## In$_2$PSb (Cm)
AM05 results
remark: doubtful: it includes the strain energy of another functional's geometry
excess enthalpy over a mechanical mixture of P63mc InSb and P63mc InP: 50.77 meV per atom